At the PET-MAD-S 1.6 (machine-learned potential) level, Te-site Bi (site 2 of 2) in SnSb$_{2}$Se$_{2}$Te$_{2}$ (space group R3m) (substituted fraction x = 1/8) (remark: doubtful: it includes the strain energy of another functional's geometry) shows a ΔE$_{sub}$ of 0.6 eV.

At the LDA level, a Cl substitutional in trigonal selenium (substituted fraction x = 1/27) (remark: doubtful: it includes the strain energy of another functional's geometry) shows a ΔE$_{sub}$ of 0.0 eV.

According to PBE, Cu-site Pd in CoCuSi$_{4}$ (space group R$\bar{3}$m) (substituted fraction x = 1/4) has a ΔE$_{sub}$ of -1.1 eV.

At the PET-OMat-S (machine-learned potential) level, Mo-site Al in WMoTe$_{4}$ (space group P$\bar{6}$m2) (substituted fraction x = 1/4) (remark: doubtful: it includes the strain energy of another functional's geometry) shows a ΔE$_{sub}$ of 1.9 eV.